Computed values

- the gas-phase abstraction Al(C2H5)3 + CF3 → Al(C2H4)(C2H5)2 + CHF3: r2SCAN-D4//ωB97X-D3(BJ) (remark: the same calculation in ωB97M-V missed its lab check on activation energies) activation enthalpy at 298 K relative to the separated reactants on the doublet surface -6.6 kJ/mol
- Ga2O3 (amorphous), Ga atom (bonded to 4 O; 3.69 Å from the defect) at interstitial H (charge -1; as a hydroxyl; nearest metals Ga at 2.5 Å, Ga at 2.5 Å, Ga at 2.8 Å, Ga at 2.9 Å and Ga at 3.1 Å): HSE06 on r2SCAN geometries (remark: such values missed their lab check; a learned potential made the glass; metals trap two of the electrons; the sign means little, as η is near 1) quadrupole interaction constant C_Q of the ⁷¹Ga nucleus 7.5 MHz
- reaction Ru(CH2CHCH2)2(cod)* → Ru(CH2CHCH2)2* + cod* on Ru(0001) precovered with 7.5 NH per nm², 1.59 nm² cell, cod: 1,5-cyclooctadiene: RPBE//rev-vdW-DF2 (remark: the layer has a lower arrangement that the search missed) transition-state energy relative to the gas-phase reactant 2.50 eV
- gaseous V(NCO)4⁻, triplet, anion of: tetrakis(isocyanato)vanadium: ωB97X-D3(BJ) net Hirshfeld charge on the V atom 0.60 e, Hirshfeld charge on each isocyanato ligand -0.40 e, V Hirshfeld spin population 1.72, Hirshfeld spin population on each isocyanato ligand 0.07
- sapphire (aluminium oxide), aluminum-site lithium, charge -1, spin 1/2, about C1 symmetry, nucleus: Al with 6 O at 1.86 to 2.01 Å, 2.01 Å from the atom with the most spin: DD-PBE0 on HSE06 geometries quadrupole coupling constant C_Q(²⁷Al) 4.34 MHz, N↑ − N↓ in the atom's Voronoi cell -0.006 electrons
- reaction RhCl(CO)2* → RhCl(CO)* + CO* on Si-terminated MnP-type RhSi(011) (axes b < a < c) precovered with 12.6 H per nm², 1.58 nm² cell: harmonic transition-state theory on optB88-vdW//rev-vdW-DF2 (remark: the same calculation in rev-vdW-DF2 missed its lab check on clean surfaces' barriers; the barrier may be too high, as the path starts above the reactants' lowest state; the saddle has no imaginary mode on a rigid slab; the layer rearranges into a higher form than its reference, and a lower one may exist; may be too fast, as any rise to the separated fragments isn't counted) log10 of the unblocked reaction probability per gas-surface encounter at 300 °C (no blocking by the layer) 0.0
- Al3Lu [Pm-3m], vacancy on the aluminum sublattice paired with nitrogen at an interstitial site: r2SCAN meta-GGA (remark: not checked against measurements) ΔE_f relative to the most stable N site (Al-rich limit set by E_f = 0 for a native defect) 1.36 eV, ΔE_f relative to the most stable N site (Lu-rich limit set by E_f = 0 for a native defect) 0.00 eV, relative formation energy of N (most stable site = 0) at chemical potentials midway between the two limits 0.49 eV
- cubic diamond (carbon), sulfur on a lattice site paired with germanium on a lattice site, charge -1, spin 1/2, about Cs symmetry, nucleus: S with 3 C at 1.71 to 1.97 Å and 1 Ge at 1.98 Å, part of the defect, 1.97 Å from the atom with the most spin: HSE06 hybrid DFT C_Q(³³S) -19.0 MHz, asymmetry parameter η 0.20, N↑ − N↓ in the atom's Voronoi cell 0.268 electrons, s-projected spin magnetization within the atom's PAW sphere 0.025 electrons, p-orbital spin population in the atom's PAW sphere 0.156 electrons, N_d↑ − N_d↓ in the atom's PAW sphere 0.039 electrons
- GaN (gallium mononitride), gallium-site silicon paired with gallium-site calcium, charge +1, spin 1/2, about C1 symmetry, nucleus: Ga with 4 N at 1.93 to 1.96 Å, 1.96 Å from the atom with the most spin: PBEsol on HSE06 geometries e²qQ/h for ⁶⁹Ga 14.2 MHz, N↑ − N↓ in the atom's Voronoi cell -0.002 electrons
- C diffusion along the Σ5 (310)[001] symmetric tilt grain boundary in fcc Au: RPBE (remark: the same calculation in r2SCAN missed its lab check) [001] diffusion activation energy, migration plus any defect formation 0.56 eV, [1-30] diffusion activation energy, migration plus any defect formation 0.63 eV, minimum activation energy over directions, referenced to bulk diffusion 0.07 eV, Q_gb,min − Q_bulk + E_seg -0.70 eV
- ZnO (zinc monoxide), lithium at an interstitial site paired with zinc-site sodium, charge 0, atom: Li with 3 O at 1.87 to 1.94 Å, 1 Na at 2.41 Å and 5 Zn at 2.43 to 2.52 Å, part of the defect: HSE06 ΔSCF on r2SCAN geometries (remark: such values missed their lab check, which had only other elements) ΔE_B(Li 1s) relative to Li_Zn (q = -1) 2.08 eV
- diffusion of the pair of substitutional Ti and a vacancy on Al sites along the Σ5 (310)[001] symmetric tilt grain boundary in L12 Al3Sc: DFT (PBEsol) (remark: not checked against measurements; not relaxed in its magnetic state) lowest-direction migration energy relative to bulk 0.67 eV, migration barrier in the easiest direction minus the bulk's, plus the segregation energy -1.76 eV
- water attack on cluster-modeled SiO2 (Si(OSiH3)F2-OSiH3) with Si-O bond rupture in aqueous solution, 1 further explicit water, in pure water, associative path: ωB97M-V/SMD//B3LYP-D4 (remark: this method missed its lab check) ΔG(separated reactants → product complex) at 25 °C 27.4 kJ/mol
- amorphous InZnO_x (In/Zn = 2/1), O atom (bonded to 2 In and 2 Zn; 3.44 Å from the defect) at interstitial H (charge -1; as H on metal; nearest metals In at 1.8 Å, In at 1.9 Å, Zn at 2.6 Å, In at 3.2 Å and Zn at 3.5 Å): r2SCAN meta-GGA (remark: such values missed their lab check; a learned potential made the glass; usually not the lowest form at this charge) ¹⁷O quadrupole coupling C_Q (eQV_zz/h) -1.50 MHz, electric field gradient asymmetry parameter 0.69
- AlN(0001), with OH on three in four of the top Al atoms and H2O on the rest, etch step *Al + *OH + HBr(g) → *Al-Br + H2O(g) (HBr turning OH into H2O), 1.00 nm² cell: HSE06-D3(BJ)//r2SCAN+rVV10 (remark: not checked against measurements; a higher saddle may lie on the way; includes a rearrangement after desorption; other bonds change too; the polar slab has an unscreened field; the saddle covers only a later part of the step; the saddle may be that of another motion; the surface is metastable, as it has a lower form) overall activation energy (maximum energy rise from any state to any later state, desorption included) 0.45 eV
- the gas-phase protolysis GeCl(OCH3)3 + CH3OH → Ge(OCH3)4 + HCl: PW6B95-D3(BJ)//ωB97X-D3(BJ) (remark: the same calculation in ωB97M-V missed its lab check on activation energies) ΔH‡ (298 K, singlet path, vs. separated reactants) 51.1 kJ/mol
- β-Si3N4(0001) surface with 6.0 NH2/nm² and 6.0 NH/nm², reaction N-H* + SiMe2Cl2 → N-SiMe2Cl* + HCl (first ligand exchange), 1.50 nm² cell: transition-state theory on HSE06-D3(BJ)//r2SCAN+rVV10 with a CCSD(T) cluster correction (remark: r2SCAN+rVV10 missed its lab check on barriers) base-10 logarithm of the forward reaction rate constant (s⁻¹) from the adsorbed complex at 300 °C 5.3, base-10 logarithm of the forward reaction rate constant (s⁻¹) from the adsorbed complex at 400 °C 6.2
- the reaction Al(CH2CHCH2)I2* → Al(CH2CHCH2)I* + I* on Al-terminated Ni2Al3(10-11): rev-vdW-DF2 Al–I distance in the transition state, breaking bond 3.17 angstrom, transition-state imaginary-mode wavenumber with immobile slab atoms, sign dropped 89 cm⁻¹, q_Bader(ads) at the TS -1.52 e, ZPE difference between transition state and initial state 0.02 eV
- Ti2AlC [P63/mmc], Cr migration by the interstitial mechanism: r2SCAN meta-GGA Bader atomic charge of chromium in the transition-state configuration -1.42 e, magnetic moment of Cr at the transition state 3.30 μ_B, saddle-point relaxation volume 13.1 Å^3, d_min(Cr-Al) at the TS 2.35 angstrom, d_min(Cr-Ti) at the TS 2.82 angstrom
- amorphous In-Zn oxide (In:Zn = 1:2), Zn atom (bonded to 4 O; 3.82 Å from the defect) at an O vacancy with one H 2.6 Å away (charge -1; as H on metal; the missing O was bonded to 2 In and 1 Zn; the metals nearest to the vacant site are Zn at 1.7 Å, In at 1.7 Å, In at 1.9 Å, In at 3.2 Å and Zn at 3.7 Å): HSE06 on r2SCAN geometries (remark: such values missed their lab check; a learned potential made the glass; metals trap two of the electrons, and in HSE06 such forms are almost never as stable as charge +1) ⁶⁷Zn quadrupole coupling C_Q (eQV_zz/h) -20.9 MHz
- (111) face of bare platinum, ordered monolayer of the sulfonic acid C8H18O3S (R-SO3H → RSO3* + ½ H2, R = octyl), 5 molecules per nm², 1 per cell: rev-vdW-DF2 (remark: this kind of calculation missed its lab check; includes a rearrangement of the surface) monolayer height, measured from the uncoated surface's highest atom to the molecules' highest atom with H omitted 11.7 angstrom
- S on Si's site with added H near the interface of SiO2 on Si0.75Ge0.25(001) strained to Si, 3.9 Å into the Si0.75Ge0.25 from interface 1: HSE06 hybrid DFT (remark: one site in one model; not checked against measurements) binding energy E_b referenced to an isolated H atom, positive for a bound state, with the defect charge unchanged at +1 2.78 eV, binding energy E_b referenced to an isolated H atom, positive for a bound state, with the defect charge unchanged at 0 2.54 eV, energy gain upon attaching an isolated hydrogen atom with the electron chemical potential at the VBM of Si0.75Ge0.25 2.78 eV, BE w.r.t. free H atom (positive = bound, midgap E_F in Si0.75Ge0.25) 2.78 eV, E_bind(H) (isolated-atom reference, exothermic positive, E_F = E_CBM of Si0.75Ge0.25) 2.54 eV
- the aqueous cleavage of the Si-O bond of Si(OSiH3)F2-OSiH3 (a cluster model of SiO2) by acid hydrolysis with H3O⁺, 2 further explicit waters, etchant at 1 mol/L, associative path: ωB97M-V/SMD//B3LYP-D4 (remark: this method missed its lab check; probably too high, as the hydronium must stay beside the bond) complexation free energy at 25 °C (reactant complex minus separated reactants) 34.8 kJ/mol, Gibbs energy of activation Δ‡G for TS1 measured from the isolated reactants (formation of the Si-O bond, 25 °C) 76.7 kJ/mol, Gibbs free energy of the first intermediate (adduct) relative to the separated reactants at 25 °C 72.3 kJ/mol, relative free energy of the second transition structure (H transfer) at 25 °C, with the sum of the isolated reactants set to zero 76.7 kJ/mol, Gibbs energy ΔG of the 2nd intermediate (addition complex) relative to the infinitely separated reactants at 25 °C 76.5 kJ/mol, Gibbs free energy change for forming the third intermediate (adduct) from the isolated reactants at 25 °C 80.6 kJ/mol
- HfF4(100), ligand transfer F* + NbCl5 → Cl* + NbFCl4, which hands Cl to a top Hf atom (originally bonded to 6 F), 1.52 nm² cell: r2SCAN+rVV10 length of the newly formed Cl-Hf bond in the product 2.30 angstrom
- GaAs (gallium monoarsenide), gallium-site silicon paired with arsenic-site oxygen, charge +1, spin 1/2, about C1 symmetry, nucleus: Ga with 4 As at 2.45 to 2.46 Å, 4.08 Å from the atom with the most spin: DD-PBE0 on HSE06 geometries (remark: this charge is never the stable one) N↑ − N↓ in the atom's Voronoi cell 0.023 electrons
- amorphous GaZnO_x (Ga/Zn = 2/1), O atom (bonded to 2 Ga and 2 Zn at 1.87 to 2.17 Å), defect-free, quenched sample 5: HSE06 on r2SCAN geometries (remark: such values missed their lab check; a learned potential made the glass) ¹⁷O quadrupole coupling C_Q (eQV_zz/h) -4.61 MHz
- the reaction CH3OH* → CH2OH* + H* on Ir(211) precovered with 1.6 hfac per nm², 1.82 nm² cell, hfac: hexafluoroacetylacetonate: harmonic transition-state theory on rev-vdW-DF2 (remark: this method missed its lab check on clean surfaces' barriers; any barrier to entering the layer is left out) log10 of the unblocked reaction probability per gas-surface encounter at 300 °C (no blocking by the layer) 0.0
- B3 aluminum monophosphide, aluminum-site lithium: HSE06 hybrid DFT (remark: a charge may not be stable) spectral width of the emission at room temperature (e⁻ capture, initial q = -1) 0.35 eV
- AlSb (F-43m) with O on 3.12% of the Sb sites (5.4×10²⁰ cm⁻³), periodic array of neutral dopants, at the undoped r2SCAN+rVV10 lattice, site symmetry 3m, no spin-orbit coupling: TASK on r2SCAN geometries (remark: not checked against measurements) ΔE_VBM (doped minus undoped, host cores aligned) -0.042 eV, VBM spectral weight 79 %, oxygen character of the valence band edge 0.5 %, valence band edge spin splitting (minority minus majority) 0.032 eV, E_C(doped) − E_C(undoped) with the host cores aligned 0.001 eV, spectral weight P_Km(k) of the conduction band edge state 77 %
- ZB AlN containing 8.33% indium and 8.33% lanthanum (cation basis), stress-free, one quasi-random Al40In4La4N48 cell: r2SCAN+rVV10 volume per cation 22.96 Å^3
- reaction of adsorbed MoBr4 with adsorbed H to give adsorbed MoBr3 and adsorbed HBr on Mo(110) pre-covered with 10.7 H atoms per nm², 1.12 nm² cell: harmonic transition-state theory on RPBE//rev-vdW-DF2 (remark: it may split as it lands; the barrier may be too high, as the path starts above the reactants' lowest state; no saddle, and the path may rise further; may be too fast, as any rise to the separated fragments isn't counted) 200 °C forward rate constant per site at unit coverages, log10(k/s⁻¹) -17.1, 300 °C forward rate constant per site at unit coverages, log10(k/s⁻¹) -11.6, 400 °C forward rate constant per site at unit coverages, log10(k/s⁻¹) -7.7
- clean 2×1-reconstructed Si(001) surface, band of the symmetric Si-H stretch of SiH2 bonded to Cl and Ge (one mode per cell) at the reacting site after the step SiH3Cl(g) → SiH2Cl* + H* (at neighbouring atoms of two dimers in one row (bare Si and bare Ge)), 2.4 nm² cell: DFT (PBEsol) (remark: the product may have lower forms) mean bond distance of the stretching bonds 1.497 angstrom